Computed values

ZrCo2Si2 in I4/mmm by r²SCAN with spin–orbit coupling (remark: not checked against measurements) => total Fermi surface area, summed over both spins 23.7 Å⁻², average Fermi velocity 5.12 ×10⁵ m/s, density of states at the Fermi level 0.412 states/(eV atom)
reaction Ru(EtCp)(dmpd)(g) + 38 O3(g) → Ru(s) + 14 CO2(g) + 38 O2(g) + 10 H2O(g), dmpd: 2,4-dimethylpentadienyl by CCSD(T) with measured sublimation enthalpies => ΔH_rxn(298 K) -140.37 eV
parallel bilayer of GaS on H-MoTe2 midway between AbA BccB and AbA CaaC stacking, sites lettered from the bottom, anions in capitals, strained to a common lattice by LDA (remark: not checked against measurements) => energy relative to AbA BccB stacking 24.99 meV per unit cell, van der Waals gap (distance between facing atomic planes) 3.346 Å, potential step (top vacuum minus bottom vacuum) 4.1 mV
intermediate in the aqueous cleavage of the Ge-N bond of Ge(OH)3-NHGe(OH)3 (a cluster model of the oxidised surface of a nitride of Ge) by HCl, 3 further explicit waters, etchant at 1 mol/L, its parts already together, associative path; at this point: adduct by ωB97M-V/SMD//B3LYP-D4 => Ge–N(leaving group) Wiberg bond index 0.48, intrinsic atomic orbital (IAO) charge on the Ge center 1.59 e, partial charge on the leaving nitrogen from intrinsic atomic orbital analysis -0.89 e, Wiberg bond order of the new Ge–Cl bond 0.61
bare (111) face of platinum, MoO2Cl2 adsorbed on a full inhibitor layer of ethanol (bound by EtOH → C2H5O* + ½ H2; 4.2 per nm²), less one molecule per cell,, 1.67 nm² cell by transition-state theory on rev-vdW-DF2//r²SCAN+rVV10 (remark: not checked against measurements; with estimated vibrations) => k_B T² d ln k_des/dT for molecular desorption at 400 °C 0.63 eV, lg(k_des/s⁻¹), molecular desorption, T = 250 °C 10.8, lg(k_des/s⁻¹), molecular desorption, T = 400 °C 12.2, lg(k_des/s⁻¹), molecular desorption, T = 550 °C 13.0
hafnia in Pca21, interstitial calcium, in the lowest form on its migration path by HSE06 (remark: depends on the cell's size; a rival form or path lies close; not checked against measurements) => lowest principal elastic dipole moment at charge +2 and E_F = E_v (positive sign: defect expands the lattice) 25.6 eV, middle eigenvalue of the elastic dipole tensor, charge state +2, E_F at the valence band maximum (positive for lattice expansion) 26.1 eV, elastic dipole tensor, max. principal value (q = +2, E_F at VBM, > 0 for expansion) 33.4 eV
2H-MoTe2 in P63/mmc, C on Te's site by DD-RSH-CAM => distance between C and its nearest neighbor Mo in the -1 charge state 1.99 Å, distance of the C atom from the lattice site, charge -1 0.99 Å
Re_W+V_Se defect complex in free-standing 2H-WSe2 single layer by HSE06 (remark: a hybrid suits the metal reservoir poorly; a lower bound, as the guest's own compounds aren't counted; not checked against measurements) => uncharged-defect formation energy (W-rich, μ_Re from bulk hcp Re) 2.67 eV, uncharged-defect formation energy (Se-rich, μ_Re from bulk hcp Re) 1.70 eV
Y-doped layered hexagonal Ga0.75Sc0.25N (4.17% of cation sites, layers held flat), stress-free, one quasi-random Ga34Sc12Y2N48 cell by r²SCAN+rVV10 => CN_eff(Ga) 3.9, mean bond length of gallium atoms 1.991 Å, CN_eff(Sc) 4.6, mean bond length of scandium atoms 2.123 Å, CN_eff(Y) 4.8, mean bond length of yttrium atoms 2.231 Å
a free-standing (100) film of 6 cation layers cut from monoclinic (P21/c) Hf0.5Zr0.5O2, Hf and Zr in alternate planes, with 1 × (3 O replaced by 2 N) on each face per 27 Å² cell by one-shot HSE06 on r²SCAN+rVV10 orbitals and geometries (remark: not checked against measurements; the k-mesh can miss a band edge) => E_ea relative to the bulk conduction-band edge (mean of both sides) 1.23 eV
W(110) (bare) against a-Si3N4 terminated by NH2 at 4.3 per nm² and NH at 4.3 per nm², initial uptake of MoCl5 after the inhibitor 1-hexene (100 Pa; a full layer wherever it stays), precursor at 10 Pa by transition-state theory on rev-vdW-DF2//r²SCAN+rVV10 (no better than guessing on published processes) (remark: this method missed its lab check on sticking probabilities; first steps on ideal surfaces, not a film's selectivity; one patch of a glass that a learned potential made; the slab has a lower form; this approach missed its lab check on selectivity; uptake on Si3N4 may be too high; uptake on W(110) is rough) => orders of magnitude by which uptake on W(110) is faster than on Si3N4 at 250 °C 0.0, orders of magnitude by which uptake on W(110) is faster than on Si3N4 at 400 °C 0.5
Re(0001) + 5.7 Cl nm⁻² (terrace), etch step *ReCl4 + *Cl → ReCl5(g) (the Re is an adatom, and takes Cl from the terrace), 1.05 nm² cell by rev-vdW-DF2//r²SCAN+rVV10 (remark: not checked against measurements; a structure isn't fully relaxed; the open-shell product is less sure) => ΔE_des of the gaseous product 4.01 eV, product desorption energy from the most stable adsorption geometry found 4.31 eV